Ta3NbPt in Cm by r2SCAN => mean Ta–neighbor distance (14 nearest neighbors) 3.015 Å, mean Nb–neighbor distance (14 nearest neighbors) 3.015 Å
TaTi3V2Cu2 in Pmm2 by r2SCAN => mean Ta–neighbor distance (14 nearest neighbors) 2.840 Å